Calculated properties

Calculations on SrCu2F6 (C2/m) with r2SCAN yield a density of 4.18 g/cm^3, a ΔE vs. competing phases of 48 meV/atom and an E_coh per atom of 4.25 eV atom⁻¹.
With HSE06, we obtain for tetragonal Al₄La₆NiO₁₈Si (I4/mmm) a density of 6.73 g/cm^3 and a ΔE vs. competing phases of 41 meV/atom.
With r2SCAN, we obtain for Cu4TaO4 (P2) a density of 7.16 g/cm^3, a ΔE vs. competing phases of 52 meV/atom, an E_coh per atom of 5.28 eV atom⁻¹ and a total DOS at the Fermi energy of 0.03 per eV per atom.
With r2SCAN+rVV10, we obtain for rh-In₂O₃ a density of 7.29 g/cm^3 and an E_coh per atom of 4.66 eV atom⁻¹. When In2O3 (R-3c) is measured, the density is 7.3115 g/cm³ (α, corundum). When In2O3 (Ia-3) is measured, the cohesive energy is 4.46 eV per atom (heats of formation).
Calculations on triclinic HfMoO₄ (P1̄) with r2SCAN+U yield a density of 8.79 g/cm^3 and a ΔE vs. competing phases of 30 meV/atom.
Calculations on monoclinic CsFeO₂ (P2₁) with r2SCAN+U yield a density of 4.51 g/cm^3 and a ΔE vs. competing phases of 62 meV/atom.
Calculations on cubic perovskite CsGeI₃ with r2SCAN yield a density of 4.64 g/cm^3, a ΔE vs. competing phases of 19 meV/atom and an E_coh per atom of 2.58 eV atom⁻¹.
Calculations on tetragonal NiO₅Sr₃ (P4/mmm) with r2SCAN+U yield a density of 5.33 g/cm^3, a ΔE vs. competing phases of 35 meV/atom and a total DOS at the Fermi energy of 0.52 per eV per atom.